Calculated properties

When the (20-1) surface plane of Ag2In2SeS3 in C2 (outermost layer Ag, subsurface S, from the bulk band edges) is calculated with r2SCAN+rVV10, the ionization energy is 5.77 eV.
We ran r²SCAN on the (100) surface of BaLaSi2 in Cmcm (ending in BaLaSi2 over BaLaSi2) and found that its tensile surface stress averaged over directions is 0.7 N/m.
We ran r2SCAN with HSE06 band edges on Cl on O's site in CaZn(CO3)2 in R-3 and found that its unpaired electrons (charge +1) is 0.00, its unpaired electrons (charge 0) is 1 and its unpaired electrons (charge -1) is 0.00.
We ran r²SCAN on the (100) surface plane of Ba3B6O11F2 in P21 (outermost layer O, subsurface 2 Ba, from the bulk band edges) and found that its ionization energy is 5.08 eV.